Computed values

- bare TiN(100) surface, reaction NiCp2 → Ni(C5H5)* + C5H5* (NiCp2 = bis(cyclopentadienyl)nickel) at a full inhibitor layer of aniline (bound by aniline → C6H6N* + ½ H2; 4.5 per nm²), simulation cell cross-section 1.78 nm²: r2SCAN+rVV10 (remark: not checked against measurements; from a constrained structure, not a true saddle; its electronic state is in doubt) activation barrier from the adsorbed state 7.89 eV